Calculated properties

InGaSb2 (space group P3m1), -2.4% uniaxial strain along [11-20] by MACE-MPA-0 (machine-learned potential) => strain-induced change in total energy 3.480 meV/atom, uniaxial normal stress (compression negative) -1.413 GPa
hexagonal-diamond germanium (space group No. 194), (10-10) plane strained biaxially by +1.2% by GFN1-xTB (tight binding) => strain-induced change in total energy 2.661 meV/atom, mean in-plane stress (negative in compression) 1.489 GPa
CsCl-type nickel monoaluminide, (001) plane strained biaxially by -1.5% by EAM (force field) => strain-induced change in total energy 1.871 meV/atom, mean in-plane stress (negative in compression) -1.752 GPa
trigonal WMoS3Se (space group No. 156), uniaxial [0001] strain of -1.2% by PET-OMat-S+D3(BJ) (machine-learned potential) => strain-induced change in total energy 0.486 meV/atom, uniaxial normal stress (compression negative) -0.762 GPa
Ge2P2Te, 2D form, isotropic in-plane strain of +2.4% by MACE-MPA-0 (machine-learned potential) => strain-induced change in total energy 14.40 meV/atom, average in-plane stress σ_2D (+ tensile, − compressive) 3.857 N/m
monoclinic Mn2FeO3 (space group No. 10), (001) plane strained biaxially by -2.25% by MACE-MPA-0 (machine-learned potential) => strain-induced change in total energy 10.42 meV/atom, mean in-plane stress (negative in compression) -6.581 GPa
rhombohedral InGa6Sb7 (space group No. 160), uniaxially strained by +2% along [11-20], zero transverse strain by PET-OMAD-S (machine-learned potential) => strain-induced change in total energy 2.952 meV/atom, uniaxial normal stress (compression negative) 1.595 GPa
cubic sulfur (space group No. 221), uniaxially strained by +1.5% along [111], zero transverse strain by GGA-PBE (remark: doubtful: the k-mesh, or the interpolation on it, may be too coarse) => strain-induced change in total energy 0.286 meV/atom, uniaxial normal stress (compression negative) 1.249 GPa
In3GaN4 (space group P3m1), +3.6% biaxial strain in the (10-10) plane by vdW-DF-cx => strain-induced change in total energy 25.61 meV/atom, mean in-plane stress (negative in compression) 7.502 GPa
monoclinic Pd2Se3S (space group No. 4), uniaxial [010] strain of -1% by rev-vdW-DF2 => strain-induced change in total energy 0.814 meV/atom, uniaxial normal stress (compression negative) -1.398 GPa
rhombohedral BaTiO3 (space group R3m), +3% biaxial strain in the (0001) plane by GGA-PBE => strain-induced change in total energy 18.66 meV/atom, mean in-plane stress (negative in compression) 6.680 GPa
skutterudite rhodium triantimonide, (001) plane strained biaxially by +1.2% by LDA => strain-induced change in total energy 4.735 meV/atom, mean in-plane stress (negative in compression) 2.601 GPa
In4GaP4As (space group Cm), +2% biaxial strain in the (001) plane, other dimensions held by GGA-PBEsol => strain-induced change in total energy 8.728 meV/atom, mean in-plane stress (negative in compression) 2.758 GPa
SnCuO2, sheet, +1.5% uniaxial strain in its plane, at right angles to a shortest lattice vector by GGA-PBEsol => strain-induced change in total energy 0.522 meV/atom, uniaxial stress (tension positive) 0.460 N/m
2H-WSSe (space group No. 186), applied [0001]–[11-20] shear of +3.6% by LDA => strain-induced change in total energy 1.558 meV/atom, shear stress 0.730 GPa
rhombohedral B2AsSb (space group No. 160), uniaxial [0001] strain of +2% by GGA-PBE => strain-induced change in total energy 5.174 meV/atom, uniaxial normal stress (compression negative) 4.992 GPa
trigonal CdZn2O3 (space group No. 156), (0001) plane strained biaxially by -2% by MACE-MPA-0 (machine-learned potential) => strain-induced change in total energy 5.598 meV/atom, mean in-plane stress (negative in compression) -3.304 GPa
Sc5Al3N8 (space group R-3m), -4.5% uniaxial strain along [1-100] by SevenNet-l3i5+D3(BJ) (machine-learned potential) => strain-induced change in total energy 22.00 meV/atom, uniaxial normal stress (compression negative) -16.43 GPa
orthorhombic WMo3Se8 (space group No. 25), uniaxial [100] strain of +2.25% by GFN1-xTB (tight binding) (remark: doubtful: it relaxed to a cell whose proportions differ from the given one's by over 8%) => strain-induced change in total energy 3.882 meV/atom, uniaxial normal stress (compression negative) 2.753 GPa
rhombohedral FePO3 (space group No. 160), (0001) plane strained biaxially by -1.5% by PET-OMat-S (machine-learned potential) => strain-induced change in total energy 4.330 meV/atom, mean in-plane stress (negative in compression) -3.435 GPa
tetragonal Sc2InN3 (space group No. 139), uniaxially strained by +1.5% along [110], zero transverse strain by r²SCAN => strain-induced change in total energy 2.573 meV/atom, uniaxial normal stress (compression negative) 4.944 GPa
Zn4SnSiO8 (space group F-43m), +3.6% shear strain between [110] and [001] by PET-OMat-S (machine-learned potential) => strain-induced change in total energy 2.967 meV/atom, shear stress 2.368 GPa
Rb5Cl3Br2 (space group Immm), -0.5% biaxial strain in the (001) plane by optB88-vdW => strain-induced change in total energy 0.162 meV/atom, mean in-plane stress (negative in compression) -0.147 GPa
Ba2HgZnO4 (space group P2), +1.5% biaxial strain in the (100) plane by MACE-MPA-0 (machine-learned potential) => strain-induced change in total energy 2.568 meV/atom, mean in-plane stress (negative in compression) 1.411 GPa